Within PBEsol, Si: silicon with 1 C and 3 O added, and 1 Si removed, structure ba9895 is found to have a net change in energy since the start of -0.36 eV.

Within PBEsol, HfO2: monoclinic HfO2 with 2 O added, in charge state −2, structure adc103 is found to have a net change in energy since the start of -0.40 eV.